First-principles data

When antipolar o-ZrO₂ (Pbca) with 18.8% Nd cation substitution compensated by 4.69% vacancies on the O sublattice (fully relaxed, single Zr₂₆Nd₆O₆₁ SQS) is calculated with r²SCAN+rVV10, the mean Bader charge on Nd atoms is 2.21 e, the mean Bader charge on Zr atoms is 2.67 e and the mean Bader charge on O atoms is -1.36 e.

We ran r²SCAN+rVV10 on Nd-doped, O-deficient tetragonal ZrO₂ (P42/nmc) with Nd on 12.5% of cation sites and compensating vacancies on 3.12% of O sites (fully relaxed, single Zr₂₈Nd₄O₆₂ SQS) and found that its mean Bader charge on Nd atoms is 2.22 e, its mean Bader charge on Zr atoms is 2.69 e and its mean Bader charge on O atoms is -1.36 e.